DFT results

PBEsol predicts that CoNi2 (P-3m1) (+2.25% shear strain between [1-100] and [0001]) has a D(E) averaged from about 0.2 eV below to about 0.2 eV above E_F of 1.185 states/eV per atom, a mean Fermi velocity ⟨v_F⟩ of 3.076 10⁵ m/s, a spin polarisation in the vicinity of the Fermi level of -73.66 %, a largest local spin magnetic moment μ_spin of 1.666 Bohr magnetons, a total energy per atom referenced to zero strain of 1.543 meV atom⁻¹ and a shear stress τ of 2.104 GPa.

LDA predicts that Al2Ni (P-3m1) has a D(E) averaged from about 0.2 eV below to about 0.2 eV above E_F of 0.372 states/eV per atom and a mean Fermi velocity ⟨v_F⟩ of 6.457 10⁵ m/s.